Crystal & Symmetry & Theory & Shear modulus G [GPa] & Young's modulus [GPa] \\
\hline
NiBe$_2$Al$_4$ & Cmcm & r2SCAN & 71 & 178 \\
MgZnS$_2$ & P-4m2 & r²SCAN+rVV10 & 26 & 69 \\